Simulation summary

With rev-vdW-DF2, we obtain for a neutral missing Sr atom in trigonal Sr<sub>3</sub>RhIn<sub>3</sub>Sn<sub>2</sub> [P31m] (27-atom supercell, elemental reference states) (remark: doubtful: it includes the strain energy of another functional's geometry) a formation energy of 2.82 eV.
With SevenNet-0 (machine-learned potential), we obtain for neutral H at an interstitial site in monoclinic ordered GaP<sub>0.75</sub>As<sub>0.25</sub> [Cc] (32-atom supercell, elemental reference states) a formation energy of 0.63 eV.
Calculations on a neutral Al-on-Si antisite in pyrope garnet Mg<sub>3</sub>Al<sub>2</sub>Si<sub>3</sub>O<sub>12</sub> (80-atom supercell, elemental reference states) with MACE-MPA-0 (machine-learned potential) yield a formation energy of 0.72 eV.
With vdW-DF2, we obtain for a neutral Co-on-La antisite in hexagonal LaCoNi [P-6m2] (24-atom supercell, elemental reference states) (remark: doubtful: it includes the strain energy of another functional's geometry) a formation energy of 2.90 eV.
Calculations on a neutral C vacancy (next to 4 Al and 2 Hf) in HfAlC2 [P4/mmm] (32-atom cell, from the pure elements) with MS-PBEl (remark: doubtful: it includes the strain energy of another functional's geometry) yield a formation energy of -3.19 eV.
With optB88-vdW, we obtain for a neutral Te interstitial in HfZr3Se6Te2 [P3m1] (36-atom cell, from the pure elements) (remark: doubtful: it includes the strain energy of another functional's geometry) a formation energy of 2.64 eV.
Calculations on a neutral Au vacancy (site 3 of 5) in Au12Ag3Cu [P4/mmm] (32-atom cell, from the pure elements) with DFT-PBEsol yield a formation energy of 0.91 eV.
Calculations on a neutral missing Na atom in rhombohedral KNa<sub>2</sub>Au<sub>3</sub>P<sub>2</sub> [R-3m] (32-atom supercell, elemental reference states) with optB88-vdW (remark: doubtful: it includes the strain energy of another functional's geometry) yield a formation energy of 1.50 eV.
Calculations on a neutral missing I atom (site 4 of 5) in triclinic AgHg<sub>2</sub>I<sub>5</sub> [P1] (32-atom supercell, elemental reference states) with DFT-r2SCAN (remark: doubtful) yield a formation energy of 1.74 eV.
Calculations on a neutral missing Be atom (11-fold site) in tetragonal tetraberyllium boride [P4/nmm] (40-atom supercell, B-rich conditions) with MS-B86bl (remark: doubtful) yield a formation energy of 0.90 eV.
With DFT-PBEsol, we obtain for a neutral Ti vacancy in Ti2CrRh [P4/mmm] (32-atom cell, from the pure elements) a formation energy of 4.21 eV.
With DFT-PBEsol, we obtain for a neutral missing In atom (next to 3 In and 2 Zn) in tetragonal BaZnIn<sub>6</sub> [P4/mmm] (32-atom supercell, elemental reference states) a formation energy of 0.47 eV.
Calculations on a neutral Ni vacancy (next to 4 Cr and 8 Ni) in CrMnNi6 [P4/mmm] (32-atom cell, from the pure elements) with MACE-MPA-0 (machine-learned potential) yield a formation energy of 1.88 eV.
With SevenNet-0 (machine-learned potential), we obtain for a neutral missing Sn atom in monoclinic Ba<sub>2</sub>CaSnTe<sub>4</sub> [P2/m] (32-atom supercell, elemental reference states) a formation energy of 0.90 eV.
With rev-vdW-DF2, we obtain for a neutral missing Sc atom in tetragonal Y<sub>5</sub>ScAl<sub>4</sub> [P4/mmm] (40-atom supercell, elemental reference states) (remark: doubtful: it includes the strain energy of another functional's geometry) a formation energy of 1.65 eV.
With PET-OMat-S (machine-learned potential), we obtain for a neutral In-on-Se antisite (site 2 of 3) in a sheet of In8Te2Se3S3 (32-atom cell, from the pure elements) a formation energy of 2.15 eV.